DFT results

AlTi<sub>2</sub>C [P6<sub>3</sub>/mmc], iridium interstitial defect (Ir<sub>i</sub>) by r2SCAN -> Ir magnetic moment 0 μ_B, relaxation volume 9.3 Å³, minimum Ir-Al distance 2.34 Å, minimum Ir-Ti distance 2.62 Å